formula; system; theory; N-O distance (breaking bond) [Å]; N-O Mayer bond order (breaking bond); Pt-O distance (forming bond) [Å]; Pt-O Mayer bond order (forming bond)
OAT transition state for Pt(CH2CHCH2)2 + N2O giving PtO(CH2CHCH2)2 + N2 in the gas phase; singlet path; ωB97X-D3(BJ); 1.69; 0.46; 2.20; 0.55